Calculated properties

monoclinic HfO2 (P21/c), La on Hf's site next to interstitial Cu, net spin 0 μB at charge 0 and 1 μB at charge -1, in a metastable form at charge 0 by r²SCAN (remark: one charge is never the lowest (negative U); from an extrapolated curve; such values missed their lab check) => relaxation energy (charge -1, from the geometry of charge 0) 0.96 eV, Huang Rhys factor (charge -1, from the geometry of charge 0) 28